Simulation summary

ωB97X-D3(BJ) run on the transition state of the gas-phase protolysis Ta(N(CH3)2)5 + CH3CH(CH3)OH → Ta(CH3CH(CH3)O)(N(CH3)2)4 + HN(CH3)2, singlet path finished: H-N distance (forming bond) = 1.48 Å, H-N Mayer bond order (forming bond) = 0.26
r2SCAN meta-GGA run on AlMo3 in Pm-3n, V_Mo–B complex, B coordination: 11 Mo + 1 Al, one Al atom shifted from Al site to Mo site (remark: not checked against measurements) finished: binding energy of interstitial B to the vacancy (positive if they attract, without zero-point energy) = 3.25 eV, binding energy of interstitial B to the vacancy (positive if they attract, with zero-point energy) = 3.32 eV